{"formula": "Ba3SrTa2O9", "sg": "P-3m1, No. 164", "case": "Ni at the Ta position (Ni_Ta), site fraction 1/4", "xc": "r2SCAN meta-GGA", "unit-cell edge length a [angstrom]": 5.904, "length of lattice vector c [angstrom]": 7.474, "mean dopant–neighbour distance over the 6 closest atoms [angstrom]": 1.911, "volume change per atom [%]": -3.186}
{"formula": "Ca3N2", "sg": "P-3m1", "case": "(10-11) surface, 8.9 Å film", "xc": "HSE06 hybrid DFT", "EA [eV]": 1.3}
{"formula": "HoMn2Si2", "sg": "I4/mmm", "xc": "r2SCAN meta-GGA", "calculated band gap [eV]": 0.0}
{"formula": "Mg6RhBi2", "sg": "P-62m, No. 189", "xc": "HSE06 hybrid DFT", "remark": "doubtful: it includes the strain energy of another functional's geometry", "ΔHf [eV per atom]": -0.4}
{"formula": "yttrium zirconate", "sg": "C2/m, No. 12", "case": "F at the O position (F_O) (4-fold site), site fraction 1/21", "xc": "DFT-LDA", "remark": "doubtful: it includes the strain energy of another functional's geometry", "substitution energy E_sub [eV]": 2.0}
{"formula": "ScRh3(311)", "sg": "Pm-3m, No. 221", "case": "slab thickness = 7.0 Å", "xc": "PET-OMAD-S (machine-learned potential)", "surface energy [J/m2]": 2.2}
{"formula": "GaAl4As3Sb2(100)", "sg": "I-4m2, No. 119", "case": "slab thickness = 4.2 Å", "xc": "PET-MAD-S 1.6 (machine-learned potential)", "surface energy [J/m2]": 0.6}
{"formula": "In7As5Sb2", "sg": "Immm, No. 71", "xc": "vdW-DF2", "DOS near EF (about ±0.4 eV) [states/eV per atom]": 0.543}